crystal  case  method  length of the new Hf-Si bond in the product [Å]
Si(100)-(2×1):H with one H per dimer atom  reaction Si-H* + Hf(MeCp)2Me(OMe) → Si-Hf(MeCp)2Me* + MeOH (Hf(MeCp)2Me(OMe) = methoxo(methyl)bis(methylcyclopentadienyl)hafnium), simulation cell cross-section 1.18 nm²  r2SCAN+rVV10  2.85
β-Si3N4(0001) with 6.0 Si-H and 6.0 NH per nm²  reaction Si-H* + HfCl4 → Si-HfCl3* + HCl, 1.50 nm² cell  r2SCAN+rVV10  2.65